Simulation summary

At the HSE06 level, ordered Cd0.2Zn0.8Se0.8S0.2(010) surface [Imm2] (terminated by Se over Zn and CdS, from the bulk band edges) shows an ionization energy of 6.4 eV.
At the r2SCAN level, a random alloy of (AlxCo1−x)2O3 (x = 0.875) [R-3c] shows an average Al–O nearest-neighbor distance of 1.91 Å and an average Co–O nearest-neighbor distance of 1.92 Å.
At the r2SCAN level, Y5Mg24(211) surface [I-43m] (terminated by Mg over 4 Mg) shows a work function φ of 3.5 eV.
At the r²SCAN+rVV10 with HSE06 band edges level, ordered Mg0.25Cd0.75Se [P-43m] shows a p-type pinning level above the valence band edge of 0.05 eV and an n-type pinning energy below the conduction band minimum of -0.66 eV.
At the r²SCAN with HSE06 band edges level, a F substitutional on O (F(O)) in La2Si2O7 [P1] (under growth conditions most conducive to the defect, on the 1a site at (0.64, 0.04, 0.01)) (remark: further charges may be stable) shows an E_f(q = +1, E_F = E_VBM) of -3.13 eV.
At the HSE06 level, the (10-14) surface of Ba3Mn2PtO9 [R-3m] (ending in half a plane of Mn2O2 over 2 O, from the bulk band edges) shows an electron affinity of 3.5 eV.
According to r2SCAN, LiGe2N3(100) surface [Cmc21] (terminated by N over Ge, from the bulk band edges) has an ionization energy of 7.1 eV.
According to r2SCAN, the (110) surface of L12 ScPt3 [Pm-3m] (ending in half a plane of Pt over ScPt) has a mean of the two principal surface stresses (tension positive) of 1.5 N/m.
At the r²SCAN with HSE06 band edges level, interstitial F (F(i)) in KCaF3 [Pnma] shows a ZPL energy for electron capture by the 0 charge state of 6.42 eV, a reorganization energy for electron capture by the q = 0 defect of 2.69 eV, an average vibrational quantum for electron capture by a centre of charge 0 of 54 meV, a lower bound on the electron–phonon coupling strength (Huang–Rhys S) for electron capture at defect charge 0 of 50.0, a classical barrier height E_b for radiationless electron capture at defect charge 0 of 1.29 eV and a luminescence band maximum for radiative capture of an electron by the defect with charge 0 of 3.73 eV.
According to HSE06, a S substitutional on O (S(O)) in scheelite-type CaSeO4 has a trap level E_t − E_v (+4/+3) of 1.90 eV and a trap depth E_c − E_t (+4/+3) of 3.88 eV.
According to r²SCAN with HSE06 band edges, an Al substitutional on Mg (Al(Mg)) in inverse spinel MgGa2O4 [Imma] has a trap level E_t − E_v (+1/0) of 4.51 eV and a trap depth E_c − E_t (+1/0) of 0.04 eV.
According to r2SCAN, UOsB4(110) surface [Cmmm] (terminated by 2 B over U) has a U magnetic moment (topmost sites, within atomic spheres) of 1.77 μ_B.
According to r2SCAN, a self-trapped hole in BaCuSeF [P4/nmm] (remark: no self-trapped carrier was found) has a stabilisation energy of the self-trapped state of 0.00 eV.
At the r2SCAN level, Sr2Cu3O4Br2(112) surface [I4/mmm] (terminated by Cu2O2 over Sr, from the bulk band edges) shows an electron affinity of 4.3 eV.
At the HSE06 level, Pm on Ag's site in delafossite AgInO2 [R-3m] (remark: further charges may be stable; 4f levels left out) shows a trap level E_t − E_v (+2/+1) of 1.37 eV, a trap depth E_c − E_t (+2/+1) of 0.25 eV, a trap level E_t − E_v (+1/0) of 1.56 eV and a trap depth E_c − E_t (+1/0) of 0.06 eV.
At the HSE06 level, ordered Hf0.75Zr0.25O2(10-2) surface [P-1] (terminated by 4 O over 2 O, from the bulk band edges) shows an ionization energy of 6.9 eV.
At the r²SCAN+rVV10 with HSE06 band edges level, In on Na's site in NaInSnS4 [I-4] (in the growth that favours it most) (remark: further charges may be stable) shows a formation energy ΔE_f with the Fermi level at the center of the bandgap of 0.94 eV.
At the r2SCAN level, the (0001) surface of Yb2Sn [P63/mmc] (ending in Yb over YbSn) shows a work function φ of 2.2 eV.
According to r2SCAN, the (001) surface of Sc5WRu6 [Cmmm] (ending in half a plane of Sc over 3 Ru) has a work function φ of 3.0 eV.
At the r²SCAN with HSE06 band edges level, antisite In on the Sr sublattice (In(Sr)) in Sr2InTaO6 [P21/c] (Δμ at the growth limit of lowest defect ΔH_f) shows a formation energy ΔE_f with the Fermi level at the center of the bandgap of 1.01 eV.
At the r²SCAN with HSE06 band edges level, interstitial H (H(i)) in wurtzite-stannite Cu2HgSiSe4 (Δμ at the growth limit of lowest defect ΔH_f) shows an E_f(q = +1, E_F = E_VBM) of 0.93 eV and an E_f(q = -1, E_F = E_VBM) of 2.46 eV.
According to r²SCAN+U+rVV10, FeI2(11-1) surface [C2/m] (terminated by I over Fe) has a surface energy γ of 0.3 J/m².
At the r2SCAN level, Sc4TeS2(001) surface [Cmcm] (terminated by ScTe over Sc and, on the other side, terminated by Sc over S, Sc and S) shows a mean specific surface energy of 1.03 J/m² and an average isotropic surface stress (positive = tensile) of 0.6 N/m.
At the r2SCAN level, RbC2N7O6(100) surface [P-1] (terminated by a half-occupied layer of O over O) shows a mean of the two principal surface stresses (tension positive) of 0.1 N/m.